Ta3CN2 (C2/m), -1% uniaxial strain along [100]
functional: GGA-PBEsol
density of electronic states g(E) within roughly 0.4 eV on either side of the Fermi level: 0.373 states/eV per atom
strain energy E<sub>s</sub>: 1.337 meV per atom
uniaxial stress σ (positive in tension): -3.812 GPa

Ta<sub>3</sub>VO<sub>8</sub> (No. 10), (001) biaxial strain, ε = +1%
functional: r2SCAN meta-GGA
density of electronic states g(E) within roughly 0.4 eV on either side of the Fermi level: 0.345 states/eV per atom
spin polarisation in the vicinity of the Fermi level: 46.20 %
highest spin magnetic moment among all atomic sites: 2.335 μ_B

NiCo<sub>3</sub>Si<sub>8</sub> (No. 166), external pressure of 4 GPa
functional: DFT-LDA
density of electronic states g(E) within roughly 0.4 eV on either side of the Fermi level: 0.265 states/eV per atom

ordered Hf<sub>1.5</sub>Ti<sub>0.5</sub>NbN<sub>3</sub> (No. 164), (0001) biaxial strain, ε = -0.75%
functional: GGA-PBEsol
density of electronic states g(E) within roughly 0.4 eV on either side of the Fermi level: 0.361 states/eV per atom
strain energy E<sub>s</sub>: 1.992 meV per atom
average in-plane stress (tensile positive): -3.741 GPa

WReSe<sub>4</sub> (No. 11), fixed WReS<sub>4</sub> cell
functional: rev-vdW-DF2
density of electronic states g(E) within roughly 0.4 eV on either side of the Fermi level: 0.345 states/eV per atom

TiMoN<sub>2</sub> (No. 174), -1% [11-20] uniaxial strain
functional: r2SCAN meta-GGA
remark: doubtful
density of electronic states g(E) within roughly 0.4 eV on either side of the Fermi level: 0.206 states/eV per atom

SnTaSe<sub>2</sub>Te<sub>2</sub> (No. 8)
functional: GGA-PBE
remark: doubtful: the average over energy may be far from the value at the Fermi level itself, and can even change the other way
density of electronic states g(E) within roughly 0.4 eV on either side of the Fermi level: 0.592 states/eV per atom

Rh<sub>5</sub>Ga<sub>2</sub>As (No. 55), (100) in-plane biaxial strain of +1.5%, no out-of-plane cell relaxation
functional: GGA-PBE
density of electronic states g(E) within roughly 0.4 eV on either side of the Fermi level: 0.554 states/eV per atom

Hf<sub>2</sub>ZrCN<sub>2</sub> (No. 5), ordered variant in C2
functional: GGA-PBEsol
density of electronic states g(E) within roughly 0.4 eV on either side of the Fermi level: 0.250 states/eV per atom
relative energy E<sub>rel</sub> (reference: Imm2 ordering): 1.235 meV per atom

Li<sub>2</sub>FeMn<sub>3</sub>O<sub>8</sub> (No. 160)
functional: vdW-DF-cx
remark: doubtful
density of electronic states g(E) within roughly 0.4 eV on either side of the Fermi level: 0.315 states/eV per atom
spin polarisation in the vicinity of the Fermi level: 5.37 %

Ba3TaHf2O9 (P4/mmm)
functional: WC
remark: doubtful
density of electronic states g(E) within roughly 0.4 eV on either side of the Fermi level: 0.148 states/eV per atom

HfMoS5 (Pmn21), on the lattice of TiMoS5
functional: GGA-PBE
density of electronic states g(E) within roughly 0.4 eV on either side of the Fermi level: 0.455 states/eV per atom

Mg3ScAg4 (P4/mmm), P4/mmm order with 33% unlike pairs
functional: r2SCAN+rVV10
density of electronic states g(E) within roughly 0.4 eV on either side of the Fermi level: 0.399 states/eV per atom

ordered PtS<sub>0.75</sub>Se<sub>1.25</sub> (No. 156), (0001) in-plane biaxial strain of -2.4%, no out-of-plane cell relaxation
functional: PBE+D3(BJ)
density of electronic states g(E) within roughly 0.4 eV on either side of the Fermi level: 0.217 states/eV per atom
strain energy E<sub>s</sub>: 19.27 meV per atom
average in-plane stress (tensile positive): -7.138 GPa

RuCo<sub>3</sub>Si<sub>8</sub> (No. 65), external pressure of 5 GPa
functional: GGA-PBEsol
density of electronic states g(E) within roughly 0.4 eV on either side of the Fermi level: 0.398 states/eV per atom

Ni2GeSi (Cm)
functional: r2SCAN meta-GGA
density of electronic states g(E) within roughly 0.4 eV on either side of the Fermi level: 0.263 states/eV per atom

Pt<sub>3</sub>NiGe<sub>2</sub>Si<sub>2</sub> (No. 6), -1.2% [001] uniaxial strain
functional: r2SCAN meta-GGA
density of electronic states g(E) within roughly 0.4 eV on either side of the Fermi level: 0.271 states/eV per atom
strain energy E<sub>s</sub>: 1.011 meV per atom
uniaxial stress σ (positive in tension): -1.873 GPa

Sr3VMoO7 (I4mm)
functional: WC
density of electronic states g(E) within roughly 0.4 eV on either side of the Fermi level: 0.330 states/eV per atom
spin polarisation in the vicinity of the Fermi level: 28.43 %

BiGaSe<sub>2</sub>Te (No. 156), external pressure of 0.5 GPa
functional: DFT-LDA
density of electronic states g(E) within roughly 0.4 eV on either side of the Fermi level: 0.238 states/eV per atom

Fe<sub>3</sub>Co<sub>10</sub>Pd (No. 156)
functional: r2SCAN meta-GGA
density of electronic states g(E) within roughly 0.4 eV on either side of the Fermi level: 0.849 states/eV per atom
spin polarisation in the vicinity of the Fermi level: -69.12 %
highest spin magnetic moment among all atomic sites: 2.761 μ_B

Re<sub>4</sub>SeTe<sub>7</sub> (P3m1)
functional: rev-vdW-DF2
density of electronic states g(E) within roughly 0.4 eV on either side of the Fermi level: 0.795 states/eV per atom

NbVN<sub>2</sub> (No. 174), (0001) in-plane biaxial strain of +3%, no out-of-plane cell relaxation
functional: revPBE
density of electronic states g(E) within roughly 0.4 eV on either side of the Fermi level: 0.207 states/eV per atom

TaNb2MoCo8 (P-4m2)
functional: rev-vdW-DF2
density of electronic states g(E) within roughly 0.4 eV on either side of the Fermi level: 1.611 states/eV per atom
spin polarisation in the vicinity of the Fermi level: -5.82 %
highest spin magnetic moment among all atomic sites: 0.263 μ_B

Ni2AuIn3 (Cccm)
functional: GGA-PBEsol
density of electronic states g(E) within roughly 0.4 eV on either side of the Fermi level: 0.448 states/eV per atom